Calculated properties

At the PBE+D3(BJ) level, VReS₂Te₂ (P-6m2) (+0.75% biaxial strain parallel to (0001)) shows a strain normal to the (0001) plane of -0.377 %.

According to DFT-PBE, corundum-type In2O3 (R-3c) (+2.4% biaxial strain in the (0001) plane) has a strain normal to the (0001) plane of -2.292 %.

At the DFT-PBE level, YLuSe2F2 (R-3m) (+1.6% biaxial strain in the (0001) plane) shows a strain normal to the (0001) plane of -0.740 %.

At the DFT-PBE level, ordered Sc₀.₅In₀.₅N (R-3m) (-0.5% biaxial strain parallel to (0001)) shows a strain normal to the (0001) plane of 0.248 %.

According to DFT-PBE, HfTi₃NbN₅ (R3m) (+0.5% biaxial strain parallel to (0001)) has a strain normal to the (0001) plane of -0.399 %.

According to DFT-PBEsol, In₂GaAs₃ (P3m1) (+1.5% biaxial strain parallel to (0001)) has a strain normal to the (0001) plane of -0.919 %.

At the DFT-PBE level, Nb₄C₂PS (P-6m2) (+2.4% biaxial strain parallel to (0001)) shows a strain normal to the (0001) plane of -2.123 %.

At the DFT-PBEsol level, MoCrC2 (P63/mmc) (-2% biaxial strain in the (0001) plane) shows a strain normal to the (0001) plane of 1.062 %.

At the DFT-PBEsol level, Li₄PCl (R-3m) (-3% biaxial strain parallel to (0001)) shows a strain normal to the (0001) plane of 1.187 %.

At the DFT-PBEsol level, MoFeSn (P63/mmc) (-3% biaxial strain in the (0001) plane) shows a strain normal to the (0001) plane of 2.356 %.

At the DFT-PBE level, ScBi₂AlO₆ (R3) (+1% biaxial strain parallel to (0001)) shows a strain normal to the (0001) plane of -0.418 %.

At the DFT (LDA) level, Ti₄CdSnC₂ (P-6m2) (+2.4% biaxial strain parallel to (0001)) shows a strain normal to the (0001) plane of -1.227 %.